## adsorbed CO on clean RuAl(110), coverage 1.00 per nm², intact
r2SCAN+rVV10 results
remark: this method missed its lab check
adsorbate binding energy Eb (more negative = stronger binding): -2.41 eV